At the Stillinger-Weber (force field) level, zinc-blende gallium nitride [No. 216] shows an energy relative to the wurtzite structure of 0.000 meV/atom.